Calculated properties

HISS predicts that Ta2Ni3PdAu2 (space group Ibam) (Ibam order with 50% unlike pairs) (remark: doubtful: it includes the strain energy of another functional's geometry) has an energy relative to the C222 order of -11.17 meV/atom.
HSE12+SOC predicts that orthorhombic ordered CaAl1.5Ga2.5 (space group Amm2) (remark: doubtful: it includes the strain energy of another functional's geometry) has an energy relative to the C222 order of 61.11 meV/atom.
LDA predicts that Mn2Al3Ga3 (space group Cmm2) (remark: doubtful: it includes the strain energy of another functional's geometry) has an energy relative to the C222 order of 5.238 meV/atom.